Within r2SCAN+rVV10, Zn_6 on H-terminated Si(100)-(2×1), one H per dimer atom (remark: this method missed its lab check; reactions weren't searched for, so a lower one may exist) is found to have an energy of a form that breaks surface bonds, relative to the lowest intact form of -0.20 eV.
a 2-atom tungsten nucleus on the clean monoclinic ZrO2(-111) surface was studied in r2SCAN+rVV10 (remark: this method missed its lab check; reactions weren't searched for, so a lower one may exist), where its energy of a form that breaks surface bonds, relative to the lowest intact form equals -0.59 eV.
Within r2SCAN+rVV10, a 5-atom Re cluster on bare C54-TiSi2(001) (remark: the thin slab distorts; the surface is metastable, as it has a lower form; this method missed its lab check; reactions weren't searched for, so a lower one may exist) is found to have an energy of a form that breaks surface bonds, relative to the lowest intact form of -3.36 eV.
the Fe_2 cluster on a 1T-HfS2 monolayer was studied in r2SCAN+rVV10 (remark: this method missed its lab check; reactions weren't searched for, so a lower one may exist), where its energy of a form that breaks surface bonds, relative to the lowest intact form equals -0.29 eV.